Computed values

Within PBEsol, a neutral Am monovacancy (VAm) in fluorite-type AmO₂ (supercell of 24 atoms) is found to have a net spin moment of the cell of 31 μB and a largest spin moment on one atom of 4.380 μB.

Within r2SCAN, a (100) film of CaPd2Sn (about 8 Å thick (on the ordered crystal's own axes), with Ge for the outermost Sn) is found to have a calculated band gap of 0.00 eV.

Within r2SCAN, the (11-20) surface of Ta2NbWC4 (R3m) (7.8 Å film) is found to have a surface energy of 3.12 J/m².

A neutral As interstitial in Ga3Al2As3Sb2 (Imm2) (30-atom cell) was studied in r2SCAN, where its largest shift of a host atom equals 1.138 Å.

Within HSE06, tetragonal ScPdGa₅ (P4/mmm) is found to have a density of states within about 0.4 eV of the Fermi level of 0.276 states/eV per atom.

Within LDA, a (110)-oriented slab of RbScO₂ (around 10 Å in thickness, indices relative to the ordered structure's axes, outermost Rb exchanged for Na) is found to have an ionization potential of 5.06 eV.

Within PBEsol, a neutral Ti-on-Al antisite in Ti2PtAl3 (P63/mmc) (36-atom cell) (remark: doubtful) is found to have a net spin moment of the cell of 2.69 μB.

Within r2SCAN, a neutral Ni-on-Fe antisite in Hf3Fe2Ni (P4/mmm) (24-atom cell) is found to have a mean outward shift of the defect site's first shell of neighbours of 0.004 Å and a largest shift of a host atom of 0.117 Å.

Within BEEF-vdW, the orthorhombic Sr₂HgAsSb(010) surface (Cmc2₁) (thickness t = 16.7 Å) is found to have an electron affinity of 2.78 eV.

Within PBEsol+SOC, a (001)-oriented slab of YS (t ≈ 11 Å, outermost Y atoms replaced with Mn) is found to have a net moment of 1.08 μB per atom.

Neutral antisite Ga on the In sublattice (GaIn) in monoclinic CdInGaSe₂Te₂ (C2) (35-site supercell, all Δμ = 0 relative to the elemental phases) was studied in PET-MAD-S 1.6 (machine-learned potential), where its defect formation energy equals 0.11 eV.

Na replacing Mo (NaMo) (site 1 of 2) in hexagonal MoN (P6₃/mmc) (25% Na doping) was studied in rVV10, where its density of states within about 0.4 eV of the Fermi level equals 0.214 states/eV per atom.

the monoclinic InGa₂As₂Sb(010) surface (Cm) (thickness t = 6.3 Å) was studied in r2SCAN+D4, where its electron affinity equals 4.57 eV.

the monoclinic Mg₃ZnAl(110) surface (C2/m) (thickness t = 4.2 Å) was studied in r2SCAN+D3(BJ), where its work function equals 3.54 eV.

Within r2SCAN, a neutral Y monovacancy (VY) in cubic YIn₃N₄ (Pm-3m) (supercell of 32 atoms) is found to have a mean outward shift of the defect site's first shell of neighbours of 0.063 Å and a largest shift of a host atom of 0.066 Å.

Within PBEsol, P replacing S (PS) (site 2 of 3) in orthorhombic K₃HWOS₄ (Pmn2₁) (substituted fraction x = 1/16) is found to have a calculated gap between filled and empty levels of 0.267 eV.